a t-Hf0.5Zr0.5O2 (101) slab in vacuum (P42/nmc, 6 cation layers) (indexed on a 3.6 × 3.6 × 5.2 Å cell, Hf and Zr in alternate planes, bare, doped with 1 Ge for Hf per 45 Å² cell, dopants in the outermost cation layer) was studied in r2SCAN on r2SCAN+rVV10 geometries (remark: not checked against measurements), where its energy of solution of germanium from rutile GeO2, forming monoclinic HfO2 equals 0.150 eV per Ge and its doping-induced change in the vacuum level difference (dopant-side surface minus opposite surface) equals -0.01 eV. Within r2SCAN on r2SCAN+rVV10 geometries, an isolated slab with 6 metal-atom layers built from bulk P21/c ZrO2 in the (-111) orientation (bare, doped with 1 Ge for Zr per 44 Å² cell, dopants in the second cation layer) (remark: not checked against measurements) is found to have an energy of solution of germanium from rutile GeO2, forming monoclinic ZrO2 of 1.080 eV per Ge and a doping-induced change in the vacuum level difference (dopant-side surface minus opposite surface) of -0.08 eV.